When K2AgAlCl6 [Fm-3m] (+1.6% biaxial strain in the (001) plane, other dimensions held) is calculated with PBEsol (remark: doubtful), the directionally averaged hole effective mass (harmonic mean) is 1.022 mₑ.
When Y2ZnSe4 [P3m1] (at 1.5 GPa) is calculated with PBEsol, the V/N is 30.0 Å3/atom.
We ran PET-OMat-S (machine-learned potential) on trigonal InBN2 [No. 156] (remark: doubtful: the cell is unstable against strain in DFT) and found that its stiffness matrix element C11 is -88.39 GPa, its stiffness matrix element C12 is 413.5 GPa, its stiffness matrix element C13 is 101.7 GPa, its stiffness matrix element C33 is 492.9 GPa and its stiffness matrix element C44 is 42.71 GPa.
We ran GFN1-xTB (tight binding) on trigonal Ge3C [No. 156] and found that its V/N is 19.4 Å3/atom.
When CuZn2GaS4 [I-42m] (-0.75% uniaxial strain along [001]) is calculated with PBEsol, the lowest zone-center optical phonon frequency (negative if imaginary) is 87.09 1/cm.
When orthorhombic KBiHf2O6 [No. 38] is calculated with PBEsol, the cell parameter a is 8.223 Å, the length of lattice vector b is 5.749 Å, the unit-cell edge length c is 5.889 Å, the density is 8.363 g/cm³, the average distance from each atom to its closest neighbor is 2.128 Å and the shortest Hf–neighbor distance in the first coordination shell is 2.013 Å.
When ScCu2InO4 [C2/m] (-1% biaxial strain in the (001) plane) is calculated with LDA, the cell parameter a is 11.36 Å, the length of lattice vector b is 3.191 Å, the unit-cell edge length c is 5.654 Å, the density is 5.741 g/cm³, the average distance from each atom to its closest neighbor is 1.874 Å and the shortest In–neighbor distance in the first coordination shell is 2.142 Å.
We ran PBEsol on monoclinic Zn6S2Se3Te [No. 8] (ε = -3.6% along [010], all other strain components zero) and found that its strain energy per atom is 11.17 meV/atom and its uniaxial stress (tension positive) is -4.436 GPa.